{"compound": "Si3N4", "system": "recoiling N atom, β-Si3N4 type, PKA site: off 3-fold axes, CN = 3 (Si), cell: 182 atoms, 0 K, recoil angle to [11-20] ≈ 3°, to a PKA→neighbor bond vector = 60°, impact parameter b = 1.4 Å for N at 2.5 Å along the recoil direction", "method": "r2SCAN molecular dynamics", "remark": "not checked against measurements; from the kinematics of one head-on collision with a free atom", "minimum hydrogen ion kinetic energy to reach the recoil threshold for any stable defect [eV]": 94.6, "minimum helium ion kinetic energy to reach the recoil threshold for any stable defect [eV]": 34.3, "minimum boron ion kinetic energy to reach the recoil threshold for any stable defect [eV]": 24.1, "minimum fluorine ion kinetic energy to reach the recoil threshold for any stable defect [eV]": 24.3, "minimum argon ion kinetic energy to reach the recoil threshold for any stable defect [eV]": 30.8, "minimum arsenic ion kinetic energy to reach the recoil threshold for any stable defect [eV]": 44.6}